First-principles data

- orthorhombic PdSe$_{2}$ in #61, neutral Se-on-Pd antisite, 24-atom supercell: optB88-vdW DOS within ~0.4 eV of E$_{F}$ 0.554 states/eV per atom
- ScInO3 in R-3, (0001) surface, 19.2 Å film: LDA calculated energy band gap 3.02 eV
- CoSi, thin (110)-oriented layer, thickness of about 10 Å, with substitution of the outermost Co by Ir: WC DOS within ~0.2 eV of E$_{F}$ 0.478 states/eV per atom, spin polarisation of the electronic states near the Fermi level 7.03 %, largest atomic spin magnetic moment 0.633 μB
- tetragonal AsGa$_{3}$P$_{2}$ in #119, (100) surface, thickness t = 7.8 Å: HSE06@PBE ionization potential (IP) 5.58 eV
- rhombohedral B$_{2}$TaTi in #166, (10$\bar{1}$0) surface, thickness t = 4.7 Å: PBE DOS within ~0.2 eV of E$_{F}$ 0.623 states/eV per atom
- Pd in Fm-3m, (111) surface, 6.8 Å film: PBE calculated energy band gap 0.00 eV [experimental value: bulk Pd (Fm-3m): band gap = 0 eV (a metal, no gap)]
- rhombohedral CdSeTeZn in #160, (11$\bar{2}$0) surface, thickness t = 4.4 Å: PBE CBM depth below vacuum 3.54 eV
- tetragonal Co$_{6}$InN$_{2}$Sc in #123, neutral Co monovacancy (site 2 of 3), 40-atom supercell: PBEsol DOS within ~0.4 eV of E$_{F}$ 0.779 states/eV per atom, spin polarisation of the electronic states near the Fermi level -20.28 %, M$_{tot}$ per cell 18.46 μB, largest atomic spin magnetic moment 0.969 μB
- HfZrO4 in Pmmn, (100) surface, 5.4 Å film: r2SCAN ionization potential (IP) 4.88 eV
- Co2Ni in P-3m1, (0001) surface, 6.0 Å film: r2SCAN calculated energy band gap 0.00 eV
- Hf5Ga3 in P63/mcm, neutral Ga interstitial, 32-atom cell: PBEsol greatest distance moved by any host atom 0.257 Å
- chalcopyrite As$_{2}$CdGe in #122, neutral Ge-on-As antisite, vs. pure elements, 32 atoms/cell: PBEsol E$_{f}$ 0.89 eV